First-principles data

We ran GGA-PBEsol on SnGeSe$_4$ (space group P222$_1$) (superlattice, 2/2 stacking) and found that its harmonic average of the effective mass of holes over crystal directions is 0.372 m₀, its Voigt–Reuss–Hill shear modulus is 8.47 GPa, its isotropic Young's modulus in the Voigt–Reuss–Hill (VRH) scheme is 21.46 GPa, its optical transition energy (median) is 4.201 eV, its Poisson's ratio (Hill) is 0.268 and its polycrystalline P-wave velocity is 2.334 km s⁻¹. We ran r²SCAN on Sc2Pt2Pd2ZnCd (space group P-4m2) (2 + 2 superlattice) and found that its cell volume per atom is 16.4 Å³/atom. We ran r2SCAN+SOC on In$_2$Zn$_2$Ca$_2$Ba (space group R-3m) and found that its DOS within ~0.4 eV of E$_F$ is 0.433 states/eV per atom. We ran HSE on BiMnNi$_6$ (space group Fm-3m) (superlattice, 1/1 stacking) and found that its calculated E$_g$ is 0.00 eV. When Cr$_2$MoTaC$_2$ (space group Pm) is calculated with HSE, the cell volume per atom is 11.2 Å³/atom. We ran rMS-RPBEl on Mo$_2$SiP (space group P2$_1$/c) (superlattice, 2/2 stacking) (remark: doubtful: it includes the strain energy of another functional's geometry) and found that its heat of formation is -0.37 eV/atom. We ran r²SCAN on Hf$_4$Sc$_2$AsP (space group C2/m) (superlattice, 2/2 stacking) and found that its heat of formation is -0.77 eV/atom. We ran SevenNet-l3i5 (machine-learned potential) on VNbC$_2$ (space group P4/mmm) (superlattice, 1/1 stacking) and found that its compression modulus is 315 GPa. When SnZnTi$_6$ (space group P4/mmm) (superlattice, 1/1 stacking) is calculated with AM05, the DOS within ~0.4 eV of E$_F$ is 1.297 states/eV per atom. When LuCa$_2$GeN (space group P4/mmm) is calculated with MVS, the DOS within ~0.4 eV of E$_F$ is 0.036 states/eV per atom. When Fe6ScAlN (space group P4/mmm) (2 + 2 superlattice) is calculated with GGA-PBEsol, the cell volume per atom is 11.2 Å³/atom. When PtIrW$_2$ (space group Pmm2) (superlattice, 1/1 stacking) is calculated with r2SCAN-L, the DOS within ~0.4 eV of E$_F$ is 0.541 states/eV per atom.